Calculated properties

Compound	Case	Method	Remark	+1/0 CTL relative to the GaN VBM [eV]	0/-1 CTL relative to the GaN VBM [eV]
N vacancy near the interface of Si3N4 on the polar faces of GaN	Si3N4/GaN interface #1 (Ga-polar, (0001)), 3.4 Å on the amorphous Si3N4 side	HISS	one site in one model; the same calculation in HSE06 missed its lab check	3.22	3.67